First-principles data

PBEsol run on In4AlAs5 [R3m] finished: volume = 27.1 A^3/atom